## titanium tungsten silicide (TiWSi) (No. 62), Nb substituting for Ti, 1 out of 8
r²SCAN results
substitution energy: 0.40 eV

## TiNi2Si3 (I4/mmm), (101) surface, 11.0 Å film
r²SCAN results
mean nearest-neighbor separation: 2.274 Å
z_max − z_min of the slab's atomic positions: 9.753 Å
minimum atomic pair distance r_min: 2.135 Å